DFT results

Task: estimate the vdW-DF3-opt2 result for Ag2Cu2Rh3 (I4mm).
Answer: density of states within about 0.2 eV of the Fermi level 1.003 states/eV per atom

Task: estimate the GGA-PBEsol result for FePt5 (C2/m) (under biaxial strain of +2% in the (100) plane).
Answer: density of states within about 0.2 eV of the Fermi level 1.118 states/eV per atom, spin polarisation near the Fermi level -9.01 %, largest spin moment on one atom 3.148 μB, energy relative to the unstrained cell 9.886 meV/atom and mean in-plane stress, positive in tension 5.116 GPa

Q: What does v2-sregTM give for Ag3AlCo3 (R3m) (FM ordering)?
A: The density of states within about 0.2 eV of the Fermi level is 0.560 states/eV per atom, the spin polarisation near the Fermi level is -30.95 % and the largest spin moment on one atom is 1.888 μB.

Task: estimate the LDA result for Cu2Ti (Cmcm).
Answer: density of states within about 0.2 eV of the Fermi level 0.581 states/eV per atom

Q: What does GGA-PBEsol give for Co4PdSc5 (P4/mmm) (under biaxial strain of -2% in the (001) plane)?
A: The density of states within about 0.2 eV of the Fermi level is 0.415 states/eV per atom and the mean in-plane stress, positive in tension is -4.610 GPa.

Q: What does HSE06 give for Ni3Rh5 (I-4m2) (keeping the Co5Ni3 lattice)?
A: The density of states within about 0.2 eV of the Fermi level is 0.992 states/eV per atom.

Q: What does GGA-PBEsol give for AlBa2Pb (R3m)?
A: The density of states within about 0.2 eV of the Fermi level is 0.769 states/eV per atom and the mean Fermi velocity is 3.308 10⁵ m/s.

Task: estimate the HSE06 result for ScNi6Bi (P4/mmm).
Answer: density of states within about 0.2 eV of the Fermi level 0.242 states/eV per atom

Q: What does mBEEF give for NiPt7 (Fm-3m) (-3% [111] uniaxial strain, lateral dimensions fixed) (remark: doubtful: the cells may be in different spin or electronic states, so their differences needn't come from the stated change)?
A: The density of states within about 0.2 eV of the Fermi level is 1.194 states/eV per atom, the spin polarisation near the Fermi level is -12.63 % and the largest spin moment on one atom is 1.268 μB.

Task: estimate the TPSS result for CoNiAs (P-62m).
Answer: density of states within about 0.2 eV of the Fermi level 0.700 states/eV per atom

Task: estimate the r²SCAN result for AsLaPt (I4_1md).
Answer: density of states within about 0.2 eV of the Fermi level 0.412 states/eV per atom, shear modulus (Hill average) 41.35 GPa, Young's modulus (Hill average) 110.7 GPa, elastic constant C11 169.8 GPa, elastic constant C12 75.66 GPa and elastic constant C13 83.78 GPa

Q: What does r²SCAN give for SrNi3O4 (Cmmm)?
A: The density of states within about 0.2 eV of the Fermi level is 0.444 states/eV per atom, the spin polarisation near the Fermi level is -99.37 % and the largest spin moment on one atom is 1.201 μB.

Task: estimate the v2-sregTM result for Cr8Ta (I4/mmm).
Answer: density of states within about 0.2 eV of the Fermi level 0.593 states/eV per atom

Q: What does HSE06 give for Ag6SbTa (P4/mmm) (remark: doubtful: it relaxed to a cell whose proportions differ from the given one's by over 8%)?
A: The density of states within about 0.2 eV of the Fermi level is 0.394 states/eV per atom, the shear modulus (Hill average) is 17.79 GPa, the Young's modulus (Hill average) is 50.41 GPa, the elastic constant C11 is 130.5 GPa, the elastic constant C12 is 77.10 GPa and the elastic constant C13 is 98.75 GPa.

Q: What does GGA-PBEsol give for SiTi2 (I4/mcm)?
A: The density of states within about 0.2 eV of the Fermi level is 0.510 states/eV per atom, the shear modulus (Hill average) is 106.0 GPa, the Young's modulus (Hill average) is 257.1 GPa, the elastic constant C11 is 249.9 GPa, the elastic constant C12 is 105.8 GPa and the elastic constant C13 is 80.54 GPa.

Task: estimate the WC result for bcc molybdenum (uniaxial strain ∥ [001]: -2.4%).
Answer: density of states within about 0.2 eV of the Fermi level 0.636 states/eV per atom and mean Fermi velocity 7.876 10⁵ m/s

Q: What does GGA-PBEsol give for SnSe (I4/mmm)?
A: The density of states within about 0.2 eV of the Fermi level is 0.129 states/eV per atom.

Q: What does MS0 give for C2TaTi3Tl2 (P3m1)?
A: The density of states within about 0.2 eV of the Fermi level is 0.362 states/eV per atom.

Task: estimate the LDA result for Co3FeMnNi3 (P4mm) (under biaxial strain of +1.2% in the (001) plane).
Answer: density of states within about 0.2 eV of the Fermi level 1.400 states/eV per atom, spin polarisation near the Fermi level 11.82 % and largest spin moment on one atom 2.557 μB

Q: What does r2SCAN-L give for AgFePt6 (P4/mmm) (remark: doubtful)?
A: The density of states within about 0.2 eV of the Fermi level is 0.856 states/eV per atom.

Task: estimate the LDA result for rock-salt AgF (Fm-3m).
Answer: density of states within about 0.2 eV of the Fermi level 0.616 states/eV per atom and mean Fermi velocity 2.008 10⁵ m/s

Q: What does PBEsol+D3(BJ) give for LiIn2F6 (P321)?
A: The density of states within about 0.2 eV of the Fermi level is 0.146 states/eV per atom.

Q: What does GGA-PBEsol give for AlCoPt3Ti3 (C222) (keeping the CoAg3Ti3Al lattice)?
A: The density of states within about 0.2 eV of the Fermi level is 0.767 states/eV per atom.

Task: estimate the GGA-PBEsol result for CoAu4Cu3 (P3m1).
Answer: density of states within about 0.2 eV of the Fermi level 0.556 states/eV per atom, spin polarisation near the Fermi level -46.00 % and largest spin moment on one atom 1.789 μB